Calculated properties

Task: estimate the HSE06 result for monoclinic TaSbO₅ in C2.
Answer: enthalpy of formation -2.10 eV/atom